Relaxed structures from a DFT study of the etch step (*GeH)(*Si)2Si(OH) + HF(g) + HF(g) → (*Si)2SiF(OH) + *GeH2 + HF(g) (HF breaking the Si-Ge dimer bond, with a second HF as the proton's relay) on Si0.5Ge0.5(100), with OH on each dimer's Si and H on its Ge, on alternate sides of the row

They can include metastable forms, forms that only their symmetry keeps from distorting, and reference structures, such as a clean host or a free molecule. Many lattices were held, and may come from another functional. Learned potentials proposed many of the starting structures, and made any amorphous part.

A slab (1 F, 28 Ge, 25 H, 4 O and 28 Si atoms), relaxed in r2SCAN+rVV10 with the first 32 atoms held:
86
Lattice="11.0667 0 0 0 11.0667 0 0 0 27.5" pbc="T T F"
H 3.598 0.842 6.015
H 9.121 0.841 6.006
H 4.704 1.916 6.021
H 10.257 1.954 6.036
H 0.807 3.582 6.037
H 6.372 3.599 6.017
H 1.93 4.685 6.029
H 7.483 4.721 6.046
H 9.133 6.326 6.044
H 3.584 6.371 6
H 4.724 7.488 6.036
H 10.237 7.505 6.044
H 0.831 9.102 6.049
H 6.342 9.119 6.042
H 1.928 10.234 6.017
H 7.467 10.225 6.018
Ge 2.767 0 6.959
Ge 8.3 0 6.959
Si 0 2.767 6.959
Ge 5.533 2.767 6.959
Ge 2.767 5.533 6.959
Si 8.3 5.533 6.959
Si 0 8.3 6.959
Si 5.533 8.3 6.959
Si 1.383 1.383 8.343
Ge 6.917 1.383 8.343
Si 4.15 4.15 8.343
Ge 9.683 4.15 8.343
Si 1.383 6.917 8.343
Si 6.917 6.917 8.343
Ge 4.15 9.683 8.343
Ge 9.683 9.683 8.343
Si 2.728 2.789 9.675
Si 0.046 5.53 9.704
Ge 5.532 5.534 9.727
Ge 2.756 8.276 9.75
Si 8.277 8.294 9.689
Si 5.531 11.057 9.717
Ge 11.064 0.045 9.767
Ge 8.33 2.743 9.79
Ge 4.094 1.363 11.039
Ge 9.692 6.925 11.038
Si 1.364 4.127 11.091
Si 6.932 4.164 11.07
Si 1.397 9.702 11.069
Ge 6.908 9.669 11.122
Si 9.712 1.401 11.232
Ge 4.161 6.916 11.234
Ge 5.523 2.782 12.388
Si 8.275 5.552 12.369
Si 2.728 11.016 12.435
Si 0.04 2.792 12.544
Ge 0.025 8.367 12.452
Ge 2.707 5.46 12.59
Si 5.572 8.323 12.607
Ge 8.304 11.059 12.606
Si 1.432 1.345 13.825
Si 6.978 6.849 13.845
Ge 6.824 1.432 13.944
Ge 9.632 4.234 13.851
Si 9.708 9.633 13.928
Si 4.131 9.742 13.854
Ge 4.21 4.095 13.969
Ge 1.309 6.935 13.96
Si 11.032 0.063 15.145
Si 5.003 0.433 15.144
Si 6.07 5.084 15.135
Ge 8.782 7.78 15.143
Ge 3.26 2.18 15.163
Ge 7.768 3.327 15.159
Si 10.516 6.026 15.167
Ge 2.996 8.151 15.228
H 4.077 7.069 15.47
O 9.988 1.014 15.986
F 0.861 10.327 16.218
H 10.32 1.821 16.396
H 2.824 2.515 16.61
H 8.141 3.026 16.629
H 8.35 8.141 16.582
H 2.579 8.618 16.619
O 5.817 5.436 16.735
O 10.835 5.442 16.688
O 5.379 10.933 16.656
H 5.217 6.17 16.91
H 5.9 0.445 17.221
H 0.006 6.084 17.364

A slab (1 F, 28 Ge, 25 H, 4 O and 28 Si atoms), relaxed in r2SCAN+rVV10 with the first 32 atoms held:
86
Lattice="11.0667 0 0 0 11.0667 0 0 0 27.5" pbc="T T F"
H 3.598 0.842 6.015
H 9.121 0.841 6.005
H 4.704 1.916 6.021
H 10.257 1.954 6.036
H 0.807 3.582 6.037
H 6.372 3.599 6.017
H 1.93 4.685 6.029
H 7.483 4.721 6.046
H 9.133 6.326 6.044
H 3.584 6.371 6
H 4.724 7.489 6.036
H 10.237 7.505 6.044
H 0.831 9.102 6.049
H 6.342 9.119 6.042
H 1.928 10.234 6.017
H 7.467 10.225 6.018
Ge 2.767 0 6.959
Ge 8.3 0 6.959
Si 0 2.767 6.959
Ge 5.533 2.767 6.959
Ge 2.767 5.533 6.959
Si 8.3 5.533 6.959
Si 0 8.3 6.959
Si 5.533 8.3 6.959
Si 1.383 1.383 8.343
Ge 6.917 1.383 8.343
Si 4.15 4.15 8.343
Ge 9.683 4.15 8.343
Si 1.383 6.917 8.343
Si 6.917 6.917 8.343
Ge 4.15 9.683 8.343
Ge 9.683 9.683 8.343
Si 2.728 2.79 9.676
Si 0.046 5.528 9.704
Ge 5.534 5.533 9.726
Ge 2.756 8.276 9.748
Si 8.277 8.292 9.687
Si 5.531 11.056 9.716
Ge 11.064 0.047 9.767
Ge 8.331 2.743 9.789
Ge 4.095 1.364 11.037
Ge 9.691 6.921 11.037
Si 1.362 4.125 11.093
Si 6.937 4.166 11.071
Si 1.399 9.703 11.066
Ge 6.908 9.667 11.12
Si 9.713 1.404 11.232
Ge 4.159 6.915 11.231
Ge 5.523 2.787 12.385
Si 8.284 5.546 12.377
Ge 0.024 8.367 12.443
Si 2.73 11.015 12.434
Si 0.039 2.793 12.551
Ge 2.705 5.462 12.59
Si 5.571 8.321 12.603
Ge 8.3 11.061 12.6
Si 1.432 1.341 13.824
Si 6.974 6.845 13.84
Ge 6.82 1.434 13.94
Ge 9.641 4.234 13.87
Si 9.707 9.634 13.915
Si 4.135 9.741 13.853
Ge 4.209 4.097 13.967
Ge 1.305 6.941 13.957
Si 11.033 0.063 15.138
Si 4.992 0.445 15.141
Si 6.068 5.081 15.136
Ge 8.776 7.783 15.13
Ge 3.251 2.186 15.16
Ge 7.77 3.329 15.159
Si 10.516 6.039 15.175
Ge 2.994 8.154 15.226
H 4.073 7.071 15.473
O 10.131 1.166 15.956
F 0.812 10.291 16.226
H 9.354 0.87 16.44
H 2.829 2.512 16.612
H 8.123 3.017 16.632
H 8.349 8.155 16.57
H 2.575 8.628 16.615
O 5.81 5.442 16.734
O 10.84 5.508 16.709
O 5.361 10.965 16.666
H 5.203 6.173 16.897
H 5.434 0.564 17.357
H -0.001 6.174 17.365
